Calculated properties

* Gd2PdAuSe5 [P-1]: PET-OMat, harmonic, on a structure that the potential relaxed and DFT didn't wavenumber of the lowest-lying q = 0 optical phonon computed with an ML potential (negative for an unstable mode) 6 cm^-1, ML-potential frequency of the top Gamma-point phonon excluding the LO shift 254 cm^-1, MLIP-predicted frequency of the softest cell-doubling mode (negative for an unstable mode) 3 cm^-1, wavenumber of the largest imaginary mode from a machine-learned force field (written as negative, 0 if absent) 0 cm^-1, MLIP maximum phonon frequency 254 cm^-1, average vibrational frequency calculated with a machine-learned force field 125 cm^-1
* CsNa3S4Ti [No. 215]: a learned potential, harmonic, on a structure that the potential relaxed and DFT didn't wavenumber of the lowest-lying q = 0 optical phonon computed with an ML potential (negative for an unstable mode) 55 cm^-1, ML-potential frequency of the top Gamma-point phonon excluding the LO shift 431 cm^-1, MLIP-predicted frequency of the softest cell-doubling mode (negative for an unstable mode) 14 cm^-1, wavenumber of the largest imaginary mode from a machine-learned force field (written as negative, 0 if absent) 0 cm^-1, MLIP maximum phonon frequency 461 cm^-1, average vibrational frequency calculated with a machine-learned force field 185 cm^-1
* MoAu3P2 [Pm]: PET-MAD, harmonic, on a structure that the potential relaxed and DFT didn't wavenumber of the lowest-lying q = 0 optical phonon computed with an ML potential (negative for an unstable mode) 7 cm^-1, ML-potential frequency of the top Gamma-point phonon excluding the LO shift 499 cm^-1, MLIP-predicted frequency of the softest cell-doubling mode (negative for an unstable mode) 3 cm^-1, wavenumber of the largest imaginary mode from a machine-learned force field (written as negative, 0 if absent) 0 cm^-1, MLIP maximum phonon frequency 503 cm^-1, average vibrational frequency calculated with a machine-learned force field 181 cm^-1
* Hf4S5 [No. 8]: PET-MAD, harmonic, on a structure that the potential relaxed and DFT didn't wavenumber of the lowest-lying q = 0 optical phonon computed with an ML potential (negative for an unstable mode) 79 cm^-1, ML-potential frequency of the top Gamma-point phonon excluding the LO shift 408 cm^-1, MLIP-predicted frequency of the softest cell-doubling mode (negative for an unstable mode) 46 cm^-1, wavenumber of the largest imaginary mode from a machine-learned force field (written as negative, 0 if absent) 0 cm^-1, MLIP maximum phonon frequency 412 cm^-1, average vibrational frequency calculated with a machine-learned force field 222 cm^-1
* BiCu5Y2 [No. 38]: PET-MAD, harmonic, on a structure that the potential relaxed and DFT didn't wavenumber of the lowest-lying q = 0 optical phonon computed with an ML potential (negative for an unstable mode) 6 cm^-1, ML-potential frequency of the top Gamma-point phonon excluding the LO shift 281 cm^-1, MLIP-predicted frequency of the softest cell-doubling mode (negative for an unstable mode) 3 cm^-1, wavenumber of the largest imaginary mode from a machine-learned force field (written as negative, 0 if absent) 0 cm^-1, MLIP maximum phonon frequency 296 cm^-1, average vibrational frequency calculated with a machine-learned force field 138 cm^-1
* CCu2Se3 [No. 1]: PET-MAD, harmonic, on a structure that the potential relaxed and DFT didn't wavenumber of the lowest-lying q = 0 optical phonon computed with an ML potential (negative for an unstable mode) 5 cm^-1, ML-potential frequency of the top Gamma-point phonon excluding the LO shift 1751 cm^-1, MLIP-predicted frequency of the softest cell-doubling mode (negative for an unstable mode) 2 cm^-1, wavenumber of the largest imaginary mode from a machine-learned force field (written as negative, 0 if absent) 0 cm^-1, MLIP maximum phonon frequency 1791 cm^-1, average vibrational frequency calculated with a machine-learned force field 275 cm^-1
* Ca2In2N4Sr [No. 11]: PET-OMat, harmonic, on a structure that the potential relaxed and DFT didn't wavenumber of the lowest-lying q = 0 optical phonon computed with an ML potential (negative for an unstable mode) 14 cm^-1, ML-potential frequency of the top Gamma-point phonon excluding the LO shift 1536 cm^-1, MLIP-predicted frequency of the softest cell-doubling mode (negative for an unstable mode) 7 cm^-1, wavenumber of the largest imaginary mode from a machine-learned force field (written as negative, 0 if absent) 0 cm^-1, MLIP maximum phonon frequency 1536 cm^-1, average vibrational frequency calculated with a machine-learned force field 269 cm^-1
* AuGaHfO3 [No. 14]: PET-MAD, harmonic, on a structure that the potential relaxed and DFT didn't wavenumber of the lowest-lying q = 0 optical phonon computed with an ML potential (negative for an unstable mode) 33 cm^-1, ML-potential frequency of the top Gamma-point phonon excluding the LO shift 800 cm^-1, MLIP-predicted frequency of the softest cell-doubling mode (negative for an unstable mode) 14 cm^-1, wavenumber of the largest imaginary mode from a machine-learned force field (written as negative, 0 if absent) 0 cm^-1, MLIP maximum phonon frequency 802 cm^-1, average vibrational frequency calculated with a machine-learned force field 311 cm^-1
* Ba2Sc2Te5 [Immm]: PET-MAD, harmonic, on a structure that the potential relaxed and DFT didn't wavenumber of the lowest-lying q = 0 optical phonon computed with an ML potential (negative for an unstable mode) 45 cm^-1, ML-potential frequency of the top Gamma-point phonon excluding the LO shift 243 cm^-1, MLIP-predicted frequency of the softest cell-doubling mode (negative for an unstable mode) 26 cm^-1, wavenumber of the largest imaginary mode from a machine-learned force field (written as negative, 0 if absent) 0 cm^-1, MLIP maximum phonon frequency 243 cm^-1, average vibrational frequency calculated with a machine-learned force field 106 cm^-1
* Ga3LaO6 [No. 15]: PET-MAD, harmonic, on a structure that the potential relaxed and DFT didn't wavenumber of the lowest-lying q = 0 optical phonon computed with an ML potential (negative for an unstable mode) 68 cm^-1, ML-potential frequency of the top Gamma-point phonon excluding the LO shift 777 cm^-1, MLIP-predicted frequency of the softest cell-doubling mode (negative for an unstable mode) 54 cm^-1, wavenumber of the largest imaginary mode from a machine-learned force field (written as negative, 0 if absent) 0 cm^-1, MLIP maximum phonon frequency 780 cm^-1, average vibrational frequency calculated with a machine-learned force field 351 cm^-1
* In2SnTi [No. 10]: PET-OMat, harmonic, on a structure that the potential relaxed and DFT didn't wavenumber of the lowest-lying q = 0 optical phonon computed with an ML potential (negative for an unstable mode) -26 cm^-1, ML-potential frequency of the top Gamma-point phonon excluding the LO shift 228 cm^-1, MLIP-predicted frequency of the softest cell-doubling mode (negative for an unstable mode) -40 cm^-1, wavenumber of the largest imaginary mode from a machine-learned force field (written as negative, 0 if absent) -40 cm^-1, MLIP maximum phonon frequency 255 cm^-1
* Ca2CuIn [No. 62]: PET-MAD, harmonic, on a structure that the potential relaxed and DFT didn't wavenumber of the lowest-lying q = 0 optical phonon computed with an ML potential (negative for an unstable mode) 53 cm^-1, ML-potential frequency of the top Gamma-point phonon excluding the LO shift 187 cm^-1, MLIP-predicted frequency of the softest cell-doubling mode (negative for an unstable mode) -36 cm^-1, wavenumber of the largest imaginary mode from a machine-learned force field (written as negative, 0 if absent) -36 cm^-1, MLIP maximum phonon frequency 195 cm^-1
* Sb3Te5 [No. 164]: PET-MAD, harmonic, on a structure that the potential relaxed and DFT didn't wavenumber of the lowest-lying q = 0 optical phonon computed with an ML potential (negative for an unstable mode) 5 cm^-1, ML-potential frequency of the top Gamma-point phonon excluding the LO shift 194 cm^-1, MLIP-predicted frequency of the softest cell-doubling mode (negative for an unstable mode) 2 cm^-1, wavenumber of the largest imaginary mode from a machine-learned force field (written as negative, 0 if absent) 0 cm^-1, MLIP maximum phonon frequency 194 cm^-1, average vibrational frequency calculated with a machine-learned force field 88 cm^-1
* BaSb2V2 [No. 2]: PET-OMat, harmonic, on a structure that the potential relaxed and DFT didn't wavenumber of the lowest-lying q = 0 optical phonon computed with an ML potential (negative for an unstable mode) 6 cm^-1, ML-potential frequency of the top Gamma-point phonon excluding the LO shift 299 cm^-1, MLIP-predicted frequency of the softest cell-doubling mode (negative for an unstable mode) 3 cm^-1, wavenumber of the largest imaginary mode from a machine-learned force field (written as negative, 0 if absent) 0 cm^-1, MLIP maximum phonon frequency 303 cm^-1, average vibrational frequency calculated with a machine-learned force field 142 cm^-1
* Na3Os5Pb2 [No. 164]: PET-MAD, harmonic, on a structure that the potential relaxed and DFT didn't wavenumber of the lowest-lying q = 0 optical phonon computed with an ML potential (negative for an unstable mode) -21 cm^-1, ML-potential frequency of the top Gamma-point phonon excluding the LO shift 214 cm^-1, MLIP-predicted frequency of the softest cell-doubling mode (negative for an unstable mode) -30 cm^-1, wavenumber of the largest imaginary mode from a machine-learned force field (written as negative, 0 if absent) -30 cm^-1, MLIP maximum phonon frequency 215 cm^-1
* AlHoTi2 [No. 65]: PET-OMat, harmonic, on a structure that the potential relaxed and DFT didn't wavenumber of the lowest-lying q = 0 optical phonon computed with an ML potential (negative for an unstable mode) 14 cm^-1, ML-potential frequency of the top Gamma-point phonon excluding the LO shift 377 cm^-1, MLIP-predicted frequency of the softest cell-doubling mode (negative for an unstable mode) -49 cm^-1, wavenumber of the largest imaginary mode from a machine-learned force field (written as negative, 0 if absent) -49 cm^-1, MLIP maximum phonon frequency 377 cm^-1
* Eu3Hf3Sb4 [No. 12]: PET-OMat, harmonic, on a structure that the potential relaxed and DFT didn't wavenumber of the lowest-lying q = 0 optical phonon computed with an ML potential (negative for an unstable mode) 14 cm^-1, ML-potential frequency of the top Gamma-point phonon excluding the LO shift 198 cm^-1, MLIP-predicted frequency of the softest cell-doubling mode (negative for an unstable mode) -5 cm^-1, MLIP maximum phonon frequency 200 cm^-1
* Br3GeRb5Zn [No. 11]: PET-MAD, harmonic, on a structure that the potential relaxed and DFT didn't wavenumber of the lowest-lying q = 0 optical phonon computed with an ML potential (negative for an unstable mode) 5 cm^-1, ML-potential frequency of the top Gamma-point phonon excluding the LO shift 272 cm^-1, MLIP-predicted frequency of the softest cell-doubling mode (negative for an unstable mode) 3 cm^-1, wavenumber of the largest imaginary mode from a machine-learned force field (written as negative, 0 if absent) 0 cm^-1, MLIP maximum phonon frequency 272 cm^-1, average vibrational frequency calculated with a machine-learned force field 78 cm^-1
* CoFPZn [No. 36]: PET-OMat, harmonic, on a structure that the potential relaxed and DFT didn't wavenumber of the lowest-lying q = 0 optical phonon computed with an ML potential (negative for an unstable mode) -43 cm^-1, ML-potential frequency of the top Gamma-point phonon excluding the LO shift 473 cm^-1, MLIP-predicted frequency of the softest cell-doubling mode (negative for an unstable mode) -51 cm^-1, wavenumber of the largest imaginary mode from a machine-learned force field (written as negative, 0 if absent) -51 cm^-1, MLIP maximum phonon frequency 486 cm^-1
* CO4Zr3 [No. 11]: PET-MAD, harmonic, on a structure that the potential relaxed and DFT didn't wavenumber of the lowest-lying q = 0 optical phonon computed with an ML potential (negative for an unstable mode) 27 cm^-1, ML-potential frequency of the top Gamma-point phonon excluding the LO shift 714 cm^-1, MLIP-predicted frequency of the softest cell-doubling mode (negative for an unstable mode) 13 cm^-1, wavenumber of the largest imaginary mode from a machine-learned force field (written as negative, 0 if absent) 0 cm^-1, MLIP maximum phonon frequency 716 cm^-1, average vibrational frequency calculated with a machine-learned force field 369 cm^-1
* LaO6TiV [No. 2]: PET-MAD, harmonic, on a structure that the potential relaxed and DFT didn't wavenumber of the lowest-lying q = 0 optical phonon computed with an ML potential (negative for an unstable mode) 24 cm^-1, ML-potential frequency of the top Gamma-point phonon excluding the LO shift 881 cm^-1, MLIP-predicted frequency of the softest cell-doubling mode (negative for an unstable mode) -16 cm^-1, wavenumber of the largest imaginary mode from a machine-learned force field (written as negative, 0 if absent) -16 cm^-1, MLIP maximum phonon frequency 973 cm^-1
* TiRu2P3 [P21/c]: PET-MAD, harmonic, on a structure that the potential relaxed and DFT didn't wavenumber of the lowest-lying q = 0 optical phonon computed with an ML potential (negative for an unstable mode) 87 cm^-1, ML-potential frequency of the top Gamma-point phonon excluding the LO shift 436 cm^-1, MLIP-predicted frequency of the softest cell-doubling mode (negative for an unstable mode) 59 cm^-1, wavenumber of the largest imaginary mode from a machine-learned force field (written as negative, 0 if absent) 0 cm^-1, MLIP maximum phonon frequency 436 cm^-1, average vibrational frequency calculated with a machine-learned force field 244 cm^-1
* GaOSc [No. 147]: PET-MAD, harmonic, on a structure that the potential relaxed and DFT didn't wavenumber of the lowest-lying q = 0 optical phonon computed with an ML potential (negative for an unstable mode) 23 cm^-1, ML-potential frequency of the top Gamma-point phonon excluding the LO shift 665 cm^-1, MLIP-predicted frequency of the softest cell-doubling mode (negative for an unstable mode) 12 cm^-1, wavenumber of the largest imaginary mode from a machine-learned force field (written as negative, 0 if absent) 0 cm^-1, MLIP maximum phonon frequency 665 cm^-1, average vibrational frequency calculated with a machine-learned force field 264 cm^-1
* AlHfO6V [No. 33]: PET-MAD, harmonic, on a structure that the potential relaxed and DFT didn't wavenumber of the lowest-lying q = 0 optical phonon computed with an ML potential (negative for an unstable mode) 91 cm^-1, ML-potential frequency of the top Gamma-point phonon excluding the LO shift 916 cm^-1, MLIP-predicted frequency of the softest cell-doubling mode (negative for an unstable mode) 58 cm^-1, wavenumber of the largest imaginary mode from a machine-learned force field (written as negative, 0 if absent) 0 cm^-1, MLIP maximum phonon frequency 918 cm^-1, average vibrational frequency calculated with a machine-learned force field 424 cm^-1
* Ca4O2Si [No. 12]: PET-MAD, harmonic, on a structure that the potential relaxed and DFT didn't wavenumber of the lowest-lying q = 0 optical phonon computed with an ML potential (negative for an unstable mode) 5 cm^-1, ML-potential frequency of the top Gamma-point phonon excluding the LO shift 537 cm^-1, MLIP-predicted frequency of the softest cell-doubling mode (negative for an unstable mode) -51 cm^-1, wavenumber of the largest imaginary mode from a machine-learned force field (written as negative, 0 if absent) -51 cm^-1, MLIP maximum phonon frequency 539 cm^-1
* Ag2O5PtZr [No. 62]: PET-MAD, harmonic, on a structure that the potential relaxed and DFT didn't wavenumber of the lowest-lying q = 0 optical phonon computed with an ML potential (negative for an unstable mode) 37 cm^-1, ML-potential frequency of the top Gamma-point phonon excluding the LO shift 718 cm^-1, MLIP-predicted frequency of the softest cell-doubling mode (negative for an unstable mode) 22 cm^-1, wavenumber of the largest imaginary mode from a machine-learned force field (written as negative, 0 if absent) 0 cm^-1, MLIP maximum phonon frequency 718 cm^-1, average vibrational frequency calculated with a machine-learned force field 311 cm^-1
* Ag5BiSeS3 [Cmc21]: PET-MAD, harmonic, on a structure that the potential relaxed and DFT didn't wavenumber of the lowest-lying q = 0 optical phonon computed with an ML potential (negative for an unstable mode) 13 cm^-1, ML-potential frequency of the top Gamma-point phonon excluding the LO shift 311 cm^-1, MLIP-predicted frequency of the softest cell-doubling mode (negative for an unstable mode) -10 cm^-1, wavenumber of the largest imaginary mode from a machine-learned force field (written as negative, 0 if absent) -10 cm^-1, MLIP maximum phonon frequency 311 cm^-1
* AlIn2N2 [No. 26]: PET-MAD, harmonic, on a structure that the potential relaxed and DFT didn't wavenumber of the lowest-lying q = 0 optical phonon computed with an ML potential (negative for an unstable mode) -3 cm^-1, ML-potential frequency of the top Gamma-point phonon excluding the LO shift 796 cm^-1, MLIP-predicted frequency of the softest cell-doubling mode (negative for an unstable mode) -4 cm^-1, MLIP maximum phonon frequency 796 cm^-1
* Sc2GaO4 [C2/m]: PET-MAD, harmonic, on a structure that the potential relaxed and DFT didn't wavenumber of the lowest-lying q = 0 optical phonon computed with an ML potential (negative for an unstable mode) 84 cm^-1, ML-potential frequency of the top Gamma-point phonon excluding the LO shift 695 cm^-1, MLIP-predicted frequency of the softest cell-doubling mode (negative for an unstable mode) 15 cm^-1, wavenumber of the largest imaginary mode from a machine-learned force field (written as negative, 0 if absent) 0 cm^-1, MLIP maximum phonon frequency 745 cm^-1, average vibrational frequency calculated with a machine-learned force field 356 cm^-1
* ZnGeO2 [Pca21]: PET-MAD, harmonic, on a structure that the potential relaxed and DFT didn't wavenumber of the lowest-lying q = 0 optical phonon computed with an ML potential (negative for an unstable mode) 67 cm^-1, ML-potential frequency of the top Gamma-point phonon excluding the LO shift 732 cm^-1, MLIP-predicted frequency of the softest cell-doubling mode (negative for an unstable mode) 45 cm^-1, wavenumber of the largest imaginary mode from a machine-learned force field (written as negative, 0 if absent) 0 cm^-1, MLIP maximum phonon frequency 737 cm^-1, average vibrational frequency calculated with a machine-learned force field 323 cm^-1
* CuSnTi2 [No. 139]: PET-OMat, harmonic, on a structure that the potential relaxed and DFT didn't wavenumber of the lowest-lying q = 0 optical phonon computed with an ML potential (negative for an unstable mode) 127 cm^-1, ML-potential frequency of the top Gamma-point phonon excluding the LO shift 267 cm^-1, MLIP-predicted frequency of the softest cell-doubling mode (negative for an unstable mode) 77 cm^-1, wavenumber of the largest imaginary mode from a machine-learned force field (written as negative, 0 if absent) 0 cm^-1, MLIP maximum phonon frequency 286 cm^-1, average vibrational frequency calculated with a machine-learned force field 163 cm^-1
* Sr3VSb3 [C2/m]: PET-OMat, harmonic, on a structure that the potential relaxed and DFT didn't wavenumber of the lowest-lying q = 0 optical phonon computed with an ML potential (negative for an unstable mode) 29 cm^-1, ML-potential frequency of the top Gamma-point phonon excluding the LO shift 250 cm^-1, MLIP-predicted frequency of the softest cell-doubling mode (negative for an unstable mode) 16 cm^-1, wavenumber of the largest imaginary mode from a machine-learned force field (written as negative, 0 if absent) 0 cm^-1, MLIP maximum phonon frequency 250 cm^-1, average vibrational frequency calculated with a machine-learned force field 104 cm^-1